## Ca₂CuIn₃ [Cm]
DFT-r2SCAN results
principal component of the electric field gradient at the copper site: 2.27 ×10²¹ V/m²
ηQ(Cu): 0.01
magnitude of e²qQ/h at the Cu site: 12.1 MHz
highest ν_NQR(Cu): 6.03 MHz

## Pd₃AuTe₈ [C2/m]
r2SCAN+rVV10 results
Pd 4d electron count per atom (filled states): 9.1
band center ε_4d − EF of occupied Pd states: -3.75 eV
Au 5d electron count per atom (filled states): 9.5
band center ε_5d − EF of occupied Au states: -5.14 eV
Te 5s electron count per atom (filled states): 1.9
band center ε_5s − EF of occupied Te states: -11.68 eV

## kappa-phase Hf₉W₄S
DFT-r2SCAN results
V/N: 19.9 Å^3/atom

## Hf₂ON₂ [C2/m]
DFT-r2SCAN results
formation energy from the elements: -2.39 eV atom⁻¹

## Eu₂Cu₆P₅ [I4/mmm]
DFT-r2SCAN results
elastic stiffness C11: 195 GPa
elastic stiffness C12: 43.4 GPa
elastic stiffness C13: 76.8 GPa
elastic stiffness C33: 165 GPa
elastic stiffness C44: 70.2 GPa
elastic stiffness C66: 41.1 GPa

## tripotassium sodium diselenate [C2/c]
DFT-r2SCAN results
K 3p electron count per atom (filled states): 6.0
occupied K 3p band centre relative to the VBM: -10.81 eV
Se 4p electron count per atom (filled states): 1.4
occupied Se 4p band centre relative to the VBM: -4.80 eV
O 2p electron count per atom (filled states): 5.0
occupied O 2p band centre relative to the VBM: -1.69 eV

## Pt₂GaSn [P2₁/m]
DFT-r2SCAN results
ρλ product along the least favorable axis: 16.6 ×10⁻¹⁶ Ω m²

## Rh4IrAl5 [P4/mmm]
DFT-r2SCAN results
remark: metallic, and in good metals electrons carry most of the heat
Wiedemann–Franz electronic thermal conductivity at room temperature: 140 W m-1 K-1
ratio of bulk modulus to shear modulus: 1.87
longitudinal acoustic velocity: 6.42 km/s
shear sound velocity: 3.59 km/s
vm: 3.99 km/s
Debye temperature: 502 K
minimum lattice thermal conductivity: 1.4 W m-1 K-1

## C₈H₅N₄NaO₄ [P-1]
r2SCAN+rVV10 results
elastic stiffness C44: 16.3 GPa
elastic stiffness C55: 8.8 GPa
elastic stiffness C66: 5.5 GPa
elastic stiffness C14: -2.7 GPa
elastic stiffness C15: -2.7 GPa
elastic stiffness C16: 1.4 GPa

## yttrium orthoscandate [Ibca]
DFT-r2SCAN results
band-gap shift per unit pressure: 16.4 meV/GPa
computed band-gap deformation potential dE_g/d ln V: -2.66 eV
computed slope of the minimum direct gap vs. ln(V/V0): -2.86 eV
bulk modulus B: 162 GPa

## KZnVCl₆ [C2/c]
r2SCAN+U+rVV10 results
E(VB) − E(VB−1) in the spin channel of the valence-band maximum: 0.00 eV

## Nb₆AlSn [Pm-3]
DFT-r2SCAN results
site-averaged Nb spin moment (incl. induced contributions): 0.22 Bohr magnetons

## CaPuO₂I [P2₁/m]
DFT-r2SCAN results
effective mass of electrons: 5.90 m0

## Mg₃IrH₅ [C2]
DFT-r2SCAN results
mh* (4° from a): 0.15 m0
effective mass of holes in the b direction: 0.42 m0
hole effective mass at 4° from the normal to the ab plane: 2.2 m0

## Mo₃Te₂Se₄ [P-6m2]
r2SCAN+rVV10 results
effective mass of electrons: 0.75 m0

## LaIrCu₄ [Cmmm]
DFT-r2SCAN results
bulk elastic modulus: 137 GPa